First-principles data

| Crystal | Symmetry | System | Theory | Result |
|---|---|---|---|---|
| ZrTeS4 | P2/m | - | PBEsol | theoretical Eg (direct) 1.074 eV |
| Bi2CdBa2 | Cmc2_1 | - | GLLB-SC | theoretical Eg (direct) 0.308 eV |
| Ca4P2HBr | R-3m | - | DD-r²SCANH | theoretical Eg (direct) 2.954 eV |
| PtTiZr2S8 | P2/m | uniaxially strained by +1.2% along [010] | HSE06+D3 | theoretical Eg (direct) 1.468 eV; ΔE vs. the undeformed cell 1.274 meV per atom; uniaxial tensile stress (negative in compression) 1.711 GPa |
| Ca2WSeO8 | P2/c | +2.25% uniaxial strain along [100], other dimensions held | r2SCAN | theoretical Eg (direct) 4.355 eV |
| SnCa4SiO8 | Cmmm | at the lattice parameters of Ca4SiGeO8 | B3LYP | theoretical Eg (direct) 6.385 eV |
| CdMgSeTe | R3m | under biaxial strain of +2% in the (10-10) plane, other dimensions fixed | DD-RSH-CAM | theoretical Eg (direct) 1.877 eV |
| InAl5As4P2 | P3m1 | at 6 GPa | HSE06 | theoretical Eg (direct) 2.685 eV; median of the optical transition energies 5.664 eV |